First-principles data

Compound; Space group; Case; Functional; Wavenumber of the lowest-lying optical phonon at the Brillouin zone centre (negative if imaginary) [cm⁻¹]
NbCoTe2; -; ultrathin sheet, strained -1% along both in-plane axes; GGA-PBEsol; 49.43
Hg2SeS; P-4m2; -2.4% biaxial strain in the (100) plane; SevenNet-l3i5 (machine-learned potential); 15.22